Calculated properties

Within RPBE on rescaled r²SCAN geometries, one O atom captured by the N monovacancy in V₂N (P-31m) (the lowest of the inequivalent N sites) (remark: not checked against measurements; includes the vacancy's move to another kind of site) is found to have a log10 of the vacancies per host atom needed to trap half of the O (100 °C) of -25.9, a log10 of the vacancies per host atom needed to trap half of the O (400 °C) of -14.2 and a log10 of the vacancies per host atom needed to trap half of the O (800 °C) of -8.8.